First-principles data

ωB97M-V//r2SCAN+rVV10 run on bulk FeF3 (R-3c), etch reaction FeF3(s) + 3 CH4(g) → Fe(CH3)3(g) + 3 HF(g) (remark: only r2SCAN+rVV10 has a lab check's verdict) finished: overall reaction energy, normalized per atom removed = 7.42 eV
r2SCAN+rVV10 run on bulk NiF2 (P42/mnm), etch reaction NiF2(s) + HI(g) → NiFI(g) + HF(g) finished: overall reaction energy, normalized per atom removed = 2.76 eV
HSE06-D3(BJ)//r2SCAN+rVV10 run on bulk crystalline MnCl2 (R-3m), etch reaction MnCl2(s) + 2 THF(g) → MnCl2(THF)2(g) (remark: only r2SCAN+rVV10 has a lab check's verdict) finished: overall reaction energy, normalized per atom removed = 0.58 eV
rev-vdW-DF2//r2SCAN+rVV10 run on bulk CdF2 (Fm-3m), etch reaction CdF2(s) + pyridine(g) → CdF2(py)(g) (py = pyridine) (remark: only r2SCAN+rVV10 has a lab check's verdict) finished: overall reaction energy, normalized per atom removed = 1.65 eV